Calculated properties

Calculations on the etch step (*Ge)2(*SiH)SiH + HCl(g) → (*Ge)2SiHCl + *SiH2 (HCl breaking the Si-Si dimer bond; Ge in place of two of the site's Si neighbours) on (2×1)-reconstructed Si(100) carrying one H on every dimer atom (1.18 nm² cell) with transition-state theory on ωB97M-V//r²SCAN+rVV10 (remark: r2SCAN+rVV10 missed its lab check on barriers) yield a log10 of the rate of crossing the barrier in s⁻¹ (from the gas at 1 Torr, per free site, 25 °C) of -19.4, a log10 of the rate of crossing the barrier in s⁻¹ (from the gas at 1 Torr, per free site, 250 °C) of -9.7, a log10 of the rate of crossing the barrier in s⁻¹ (from the gas at 1 Torr, per free site, 600 °C) of -4.5 and a log10 of the rate constant of crossing the barrier in s⁻¹ (from the adsorbed state, 25 °C) of -12.9.